Q: What does r2SCAN give for MoIn2O3 (space group P3, No. 143)?
A: The V/N is 15.2 Å³/atom.

Q: What does HSE06 give for BaYNiO4 (space group Pnma)?
A: The V/N is 12.9 Å³/atom.

Task: estimate the r²SCAN+rVV10 result for HfMg2As (space group Pmm2, No. 25).
Answer: V/N 21.0 Å³/atom

Q: What does r²SCAN+U give for Cr2Ca2SrO7 (space group Cmcm, No. 63)?
A: The V/N is 11.6 Å³/atom.

Task: estimate the r2SCAN result for ordered In0.5Ga1.5O3 (space group P6_3/mcm, No. 193).
Answer: V/N 11.5 Å³/atom

Task: estimate the r²SCAN+rVV10 result for AuFeF5 (space group C2/c, No. 15).
Answer: V/N 14.2 Å³/atom

Task: estimate the r2SCAN result for BeB2C2 (space group Pm).
Answer: V/N 7.9 Å³/atom

Task: estimate the HSE06 result for WOsNaO6 (space group R3, No. 146).
Answer: V/N 12.1 Å³/atom